When a (100) film of NbNiAs (about 9 Å thick, with Ge for the outermost As) is calculated with HISS+SOC, the work function Φ is 4.89 eV.
When the (10-10) Sc<sub>2</sub>Ni<sub>3</sub>Si surface (P6<sub>3</sub>/mmc) (4.3 Å thick film) is calculated with PET-OMat-S (machine-learned potential), the surface energy γ is 1.63 J m-2.
We ran DFT (r2SCAN) on the (1 1 0) RuIr<sub>3</sub> surface (P4/mmm) (5.7 Å thick film) and found that its surface energy γ is 3.26 J m-2.
When Hf<sub>3</sub>Mn<sub>2</sub>Ir (P4/mmm) is calculated with LDA (VWN), the D(E) averaged from about 0.4 eV below to about 0.4 eV above E<sub>F</sub> is 0.869 states/eV per atom, the spin polarisation near the Fermi level is -16.32 % and the highest spin magnetic moment among all atomic sites is 0.265 Bohr magnetons.
We ran SOGGA on Mg-site Cd (next to 12 Mg) in Mg<sub>7</sub>Sb (Fm-3m) (1-in-28 replacement) and found that its D(E) averaged from about 0.4 eV below to about 0.4 eV above E<sub>F</sub> is 0.384 states/eV per atom.
We ran SevenNet-l3i5 (machine-learned potential) on the (11-20) surface of EuAuAs (P63/mmc) (4.4 Å film) and found that its surface energy γ is 0.63 J m-2.
When Sc3GaO (P63/mmc) is calculated with DFT (LDA), the D(E) averaged from about 0.2 eV below to about 0.2 eV above E<sub>F</sub> is 1.065 states/eV per atom.
We ran MACE-MPA-0 (machine-learned potential) on Zr<sub>2</sub>MoCu (P4/mmm) and found that its bulk modulus is 118 GPa.